Simulation summary

GGA-PBE gives Cr2CN in #166 (AFM, alternating (11-20) planes) a mean atomic volume of 8.7 A^3/atom.

LDA predicts that marcasite ferrous disulfide (+3% (001) biaxial strain) has a theoretical band gap of 0.62 eV.

GGA-PBEsol predicts that PdPtGeSi in #31 (+2% strain applied along the [001] axis) has a mean atomic volume of 15.5 A^3/atom.

PBE+D3(BJ) gives In2AlP3 in I-4m2 a bulk modulus B of 72 GPa.

GFN1-xTB (tight binding) predicts that V3Ti3C2N4 in #12 (-1.2% (001) biaxial strain) has a ΔE vs. the undeformed cell of 2.776 meV per atom and an average in-plane stress (σxx + σyy)/2 (tensile > 0) of -5.194 GPa.

SevenNet-0 (machine-learned potential) predicts that Ti2LaKO6 in #38 has a mean atomic volume of 12.3 A^3/atom.

EAM (force field) gives Co4MoTa in #216 (remark: without LO-TO splitting) a top zone-centre optical mode of 425 1/cm.

GGA-PBE predicts that TiSi3O8 in #12 has a static dielectric constant κ of 27.8.